Calculated properties

crystal	space group	system	functional	remark	result
the reaction 2 Ni(acac)2(g) + 7 AlI3(g) + 13/2 H2(g) → Ni2Al3(s) + 4 Al(acac)I2(g) + 13 HI(g)	-	acac: acetylacetonate	CCSD(T) with measured sublimation enthalpies and rev-vdW-DF2's formation energy of the solid	-	reaction enthalpy ΔH at T = 298 K -0.41 eV
O vacancy decorated with 2 H atoms in the interfacial region of HfO2 on Ge(001)	-	depth 0.4 Å into a-HfO2 above interface 1, the upper Ge(001) face	TASK	one site in one model; the passivant doesn't stay bonded at the defect; includes a wider rearrangement of the stack; the same calculation in HSE06 missed its lab check	+2/0 trap level above the germanium valence band edge 0.38 eV
Ge(111) with a monolayer of Cl in on-top sites (one per top-layer Ge)	-	recoil ejection of GeCl from the surface, GeCl group with 3 Ge–Ge bonds to the solid and its Ge at 2.16 Å below the outermost atom, launched as a whole along the outward normal, 1.25 nm² surface cell, T = 0 K	r²SCAN+rVV10 on r²SCAN geometries	the same calculation in r2SCAN missed its lab check on differences between elements' cohesive energies	energy to remove a neutral GeCl fragment to infinity without any relaxation 5.05 eV
hexagonal germanium dioxide	-	O-site F next to Ge-site Al, charge -1, spin 1/2, about C1 symmetry, nucleus: O with 2 Ge at 1.73 to 1.76 Å, 3.29 Å from the atom with the most spin	r²SCAN on HSE06 geometries	this charge is never the stable one; in a test radical the isotropic part was over 25% off the all-electron value	isotropic hyperfine interaction with the oxygen-17 nucleus -14.8 MHz; anisotropic part b of the ¹⁷O hyperfine interaction (A∥ = a_iso + 2b) -0.84 MHz
β-ZrF4(100)	-	ligand transfer F* + Al(CH3)3 → CH3* + AlF(CH3)2, which hands CH3 to a top Zr atom (originally bonded to 6 F; already with 1 CH3 in place of as many F), 1.54 nm² cell	HSE06-D3(BJ)//r²SCAN+rVV10	r2SCAN+rVV10 missed its lab check on barriers; a lower path may exist	intrinsic activation energy (relative to the adsorbed reactant) 0.57 eV; transition-state energy relative to the separated reactants -0.51 eV; ETS − E_products(ads) 0.10 eV
wurtzite GaN	P63mc	interstitial Cl, charge +1, no free-carrier scattering, 1e20 defects/cm³	r²SCAN + T-matrix and Boltzmann transport	this method missed its lab check on dopants that give free carriers; the defect's scattering is probably a little low	average defect scattering rate of 1 THz phonons from the force-constant difference alone 1.7 ns⁻¹; average defect scattering rate of 1.5 THz phonons from the force-constant difference alone 18 ns⁻¹; average defect scattering rate of 2 THz phonons from the force-constant difference alone 160 ns⁻¹; average defect scattering rate of 3 THz phonons from the force-constant difference alone 47 ns⁻¹; average defect scattering rate of 4 THz phonons from the force-constant difference alone 72 ns⁻¹; average defect scattering rate of 6 THz phonons from the force-constant difference alone 82 ns⁻¹
GaAlAs2 (P-4m2) with Be on 6.25% of the Al sites (6.8×10²⁰ cm⁻³)	-	ordered alloy, periodic array of neutral dopants, at the undoped r2SCAN lattice, no spin-orbit coupling	TASK on r²SCAN geometries	the same calculation in HSE06 missed its lab check	calculated bandgap shift of the undoped host with the same number of holes and a uniform compensating background 0.015 eV; optical mass of the pristine host at the same hole density with compensating jellium 0.481 m0; unscreened plasma energy of the pristine host with as many holes and a uniform compensating background charge 1.40 eV
parallel-plate capacitor of wurtzite-type AlN(0001) with both W(110) plates grounded	-	8 cation planes thick, bcc W strained to fit the film, abrupt single-domain model, polarized from bottom to top, with one N vacancy in the layer of cation plane 4 from the bottom, one per 42 Å², neutral cell, planes counted from the interface that the polarization points away from	r²SCAN+rVV10	not checked against measurements	band shift ΔE in cation layer 1 (defective minus pristine, Fermi levels aligned) -0.15 eV; band shift ΔE in cation layer 2 (defective minus pristine, Fermi levels aligned) -0.78 eV; band shift ΔE in cation layer 3 (defective minus pristine, Fermi levels aligned) -1.39 eV; band shift ΔE in cation layer 4 (defective minus pristine, Fermi levels aligned) -1.89 eV; band shift ΔE in cation layer 5 (defective minus pristine, Fermi levels aligned) -1.34 eV; band shift ΔE in cation layer 6 (defective minus pristine, Fermi levels aligned) -0.91 eV
HfO2	Pca21	Y on Hf's site next to interstitial H, charge +1, spin 1/2, about C1 symmetry, nucleus: Hf with 7 O at 2.09 to 2.25 Å, 2.1 Å from the atom with the most spin	PBEsol on HSE06 geometries	the electron may be partly the host's own	integrated spin magnetization in the atom's Voronoi volume -0.008 electrons
Hf2Si2O5N2 glass	-	reaction Si-N + H2 → Si-H + H-N of one molecule with one Si-N bond, at one 1.68 Å bond picked as typical, with the attacked Si bonded to 2 O and 2 N, and the leaving N to 2 Si and 1 Hf at angles of 126° and 134° to the bond	r²SCAN on r²SCAN+rVV10 geometries	not checked against measurements; a learned potential made the glass; the search is unsure in glasses with a metal	energy of the unreacted molecule adjacent to the bond vs. the isolated molecule and guest-free glass 1.04 eV
interstitial O near the interface of amorphous SiO2 on amorphous InGaZnO4	-	1.2 Å into the amorphous InGaZnO4 from interface 1, bonded to 1 In + 1 O at charge +2, bonded to 2 Ga + 1 In at charge -2	HSE06	one site in one model; the defect moves or rebonds away from this site; this method missed its lab check; includes rebonding	optical (vertical) transition level ε_opt(+1→0) with respect to the valence band maximum of amorphous InGaZnO4 3.19 eV; reorganisation energy released in charge state 0 after vertical charge transition from +1 1.92 eV; total mass-weighted displacement, +1/0 21.0 amu^½ Å
polar Pca2_1 Hf0.5Zr0.5O2(001) slab between the O faces of two RuO2(100) electrodes shorted together	-	8 cation planes thick, ordered alloy, rutile RuO2 strained to fit the film, abrupt single-domain model, polarization counted from cubic fluorite, with 1/2 O removed for each outermost cation at its top interface, polarized away from the top interface, at the interface that the polarization points toward	r²SCAN+rVV10	not checked against measurements; the film reconstructed here	O(film)–Ru(electrode) contacts per unit interface area 7.6 per nm²; shortest contact distance between film O and electrode Ru atoms 1.87 Å; mean contact distance between the film's oxygen and the electrode's ruthenium atoms 2.03 Å; Zr(film)–O(electrode) contacts per unit interface area 6.3 per nm²; shortest contact distance between film Zr and electrode O atoms 2.01 Å; mean contact distance between the film's zirconium and the electrode's oxygen atoms 2.13 Å
MoO2Cl2 on N(CH3)2-precovered (4.0 nm⁻²) Si-terminated tetragonal MoSi2(112)	-	supercell area of 1.24 nm²	rev-vdW-DF2	the surface itself rearranges; it may split as it lands	r_max(Mo–O), adsorbate-internal bonds 2.19 Å
β-Si3N4(0001) surface with 6.0 OH and 6.0 NH groups per nm²	-	etch step (*N)2(*NH)SiF + HF(g) + NH3(g) → (*N)2SiF2···*NH2 + NH3(g) (HF adding across the Si-N back bond (to *NH), with NH3 as the proton's relay), 1.50 nm² supercell	ωB97M-V//r²SCAN+rVV10	not checked against measurements; the surface is metastable, as it has a lower form	net reaction energy including product desorption, relative to the separated reactants 0.30 eV; ΔE from separated reactants to adsorbed products, prior to desorption -0.45 eV; E_des of the gaseous product 0.75 eV
the aqueous equilibrium [SnCl(H2O)3]⁺ + Cl⁻ ⇌ [SnCl2(H2O)] + 2 H2O	-	-	ωB97M-V/SMD//B3LYP-D4 with 12 explicit outer waters plus a DLPNO-CCSD(T) correction found without them	the same calculation in ωB97M-V/SMD missed its lab check; the method's mean absolute error on like measurements is 2.3 log units	log K for binding at 25 °C 3.2
O vacancy near the interface of SiO2 on Si0.75Ge0.25(110) strained to Si	-	0.1 Å into the Si0.75Ge0.25 from interface 1, total charge 0, reaction: Si-Si + H2 → Si-H + H-Si	r²SCAN+rVV10 + transition-state theory with a kT/h prefactor	one path at one site in one model; not checked against measurements	log10 of the ZPE-corrected forward rate constant in s⁻¹ at 125 °C -15.4; log10 of the ZPE-corrected forward rate constant in s⁻¹ at 400 °C -3.6; log10 of the reverse-reaction rate per second with zero-point vibrational energy correction, 125 °C -16.7; log10 of the reverse-reaction rate per second with zero-point vibrational energy correction, 400 °C -4.4